{"formula": "C8Si3TiW4", "sg": "P3m1", "xc": "r2SCAN", "mean atomic volume [Å³ per atom]": 12.0}
{"formula": "Mo3PtS4Te4", "sg": "P2/m", "xc": "r2SCAN+rVV10", "mean atomic volume [Å³ per atom]": 25.1}